DFT results

With r²SCAN, we obtain for BaRh<sub>3</sub>Ge<sub>2</sub> in Imma, #74 a NN Rh–Ge separation of 2.48 angstrom and a NN Ba–Rh separation of 3.32 angstrom.

Calculations on Mg<sub>4</sub>AgGa in C2/m, #12 with r²SCAN yield a density of states at the Fermi level of 0.32 per eV per atom.

Calculations on WMo<sub>4</sub>Al in C2/m, #12 with r²SCAN yield a 5d-projected electron count per W site in the occupied bands of 4.8, a centroid of the occupied W 5d PDOS (E<sub>F</sub> = 0) of -2.82 eV, a 4d-projected electron count per Mo site in the occupied bands of 5.2, a centroid of the occupied Mo 4d PDOS (E<sub>F</sub> = 0) of -2.49 eV, a 3p-projected electron count per Al site in the occupied bands of 2.2 and a centroid of the occupied Al 3p PDOS (E<sub>F</sub> = 0) of -3.10 eV.

Calculations on Pd2Pt5Cu2 in C2/m with r²SCAN yield an unscreened free-carrier plasma energy ħω_p of 4.56 eV, a smallest principal value of unscreened ħω_p of 3.79 eV, a −Re(ε)/Im(ε) at a wavelength of 633 nm of 0.87, a total solar absorptance of an opaque surface of 25 %, a visible light transmittance of a 10 nm film of 20 % and a hyperbolic bandwidth of 0.00 eV.

Calculations on Li<sub>4</sub>Sc<sub>3</sub>PuS<sub>8</sub> in R-3m, #166 with r²SCAN yield a calculated band gap including spin-orbit coupling of 0.43 eV.

With r2SCAN+U, we obtain for NiPdO<sub>3</sub> in R-3, #148 a calculated band gap E<sub>g</sub> of 1.71 eV.

Calculations on Dy3Au3Sb4 in I-43d with r²SCAN yield a 5d-projected electron count per Dy site in the occupied bands of 2.1, an occupied Dy 5d band center relative to the valence band maximum of -2.63 eV, a 5d-projected electron count per Au site in the occupied bands of 9.6, an occupied Au 5d band center relative to the valence band maximum of -5.25 eV, a 5s-projected electron count per Sb site in the occupied bands of 1.6 and an occupied Sb 5s band center relative to the valence band maximum of -9.23 eV.

With r2SCAN with spin–orbit coupling, we obtain for MnNiPdAl in F-43m, #216 an orbital moment of Mn for a-axis magnetisation of 0.009 μB, an orbital moment of Ni for a-axis magnetisation of 0.031 μB and an orbital moment of Pd for a-axis magnetisation of 0.013 μB.

Calculations on Sr<sub>2</sub>MgPt<sub>3</sub>Sb<sub>4</sub> in P-4m2, #115 with r²SCAN yield a spectral position of the reflectivity minimum of 590 nm and a reflectivity at the dip wavelength of 35 %.

Calculations on YNiP2 in P4/nmm with r²SCAN yield a volume of 16.4 A^3/atom.

With r²SCAN, we obtain for La<sub>4</sub>PdAgAu<sub>2</sub> in R-3m, #166 a plasma frequency of 4.46 eV, a root mean square (RMS) electron velocity on the Fermi surface of 4.80 ×10⁵ m/s, a bulk resistivity × electron mean free path of 12.7 ×10⁻¹⁶ Ω m², a lowest plasma frequency ω<sub>p</sub> of 4.25 eV, an ω<sub>p</sub>,max of 4.56 eV and a resistivity–mean free path product along the best axis of 12.2 ×10⁻¹⁶ Ω m².

Calculations on HfZrIr<sub>2</sub>Sb<sub>2</sub> in Pm, #6 with r²SCAN yield an electron effective mass of 0.46 m0.

Calculations on BaLaNiNbO6 in P1 with r2SCAN+U yield a volume of 13.0 A^3/atom.

Calculations on ScNiGe<sub>2</sub> in Immm, #71 with r²SCAN yield a density of states at the Fermi level of 0.39 per eV per atom.

Calculations on C11H10CdN2O5 in P-1 with r2SCAN+rVV10 yield a bulk modulus B<sub>0</sub> of 19 GPa.

Calculations on Ca<sub>4</sub>RuO<sub>6</sub> in R-3c, #167 with r²SCAN yield an electron effective mass of 5.70 m0.

With r²SCAN, we obtain for Cr<sub>2</sub>RuRh in Pmmn, #59 a 11 component of the elastic stiffness tensor in Voigt notation of 386 GPa, a 12 component of the elastic stiffness tensor in Voigt notation of 97.1 GPa, a 13 component of the elastic stiffness tensor in Voigt notation of 118 GPa, a 22 component of the elastic stiffness tensor in Voigt notation of 323 GPa, a 23 component of the elastic stiffness tensor in Voigt notation of 153 GPa and a 33 component of the elastic stiffness tensor in Voigt notation of 341 GPa.

With r2SCAN+U, we obtain for Cs<sub>2</sub>Ni<sub>3</sub>CoF<sub>12</sub> in C2/m, #12 a spontaneous magnetization of 0.044 T and a DOS spin polarization at E<sub>F</sub> of 100 %.

Calculations on La5YP6 in C2/m with r2SCAN+rVV10 yield an enthalpy of formation of -1.81 eV atom⁻¹.

Calculations on Sc<sub>4</sub>NiPt<sub>2</sub>Ag in R-3m, #166 with r²SCAN yield a volume-normalized absorption cross section of a small nanosphere in water (400–700 nm) of 26 μm²/μm³ and a volume-normalized absorption cross section of a small nanosphere in water (700–1350 nm) of 7.8 μm²/μm³.

Calculations on Sc2N in P63mc with r²SCAN yield a mean Bader effective charge Q<sub>B</sub> of Sc of 1.20 e and a mean Bader effective charge Q<sub>B</sub> of N of -2.07 e.

With r²SCAN, we obtain for Ni<sub>2</sub>Rh<sub>3</sub>Pt<sub>8</sub> in P-1, #2 a volume of 14.4 A^3/atom.

Calculations on Sr<sub>6</sub>Y<sub>2</sub>Ga<sub>4</sub>O<sub>15</sub> in C2, #5 with r2SCAN shifted to the HSE06 gap yield a refractive index n along [010] at λ = 589 nm of 1.83, a n (λ = 589 nm, E at 44° to a) of 1.83 and a refractive index at 589 nm at 43° to the c axis of 1.85.

Calculations on monoclinic Cs2ThBr2Cl4 in C2/m, no. 12 with r2SCAN+rVV10 yield a zz component of the Cs electric-field-gradient tensor in its principal axis system of -1.58 ×10²¹ V/m², an electric field gradient asymmetry η at the cesium nucleus of 0.96, a magnitude of e²qQ/h at the Cs site of 0.131 MHz, a highest Cs NQR frequency of 0.025 MHz, a zz component of the Th electric-field-gradient tensor in its principal axis system of 14.4 ×10²¹ V/m² and an electric field gradient asymmetry η at the thorium nucleus of 0.77.